First-principles data

DFT (r2SCAN) gives the recoil ejection of HfCl4 from the surface of Cl-modified a-HfO2 (O → 2 Cl, 7.5 per nm²), initially bare (outward-normal kick to the whole HfCl4 group incl. shared ligands, 2 Hf-Cl and 1 Cl-Hf bonds to the surface, Hf 1.39 Å below the highest atom, 1.19 nm² cell, 0 K) (remark: a learned potential made the glass) a mean Bader charge of the Hf bonded to it (before the kick) of 2.38 e.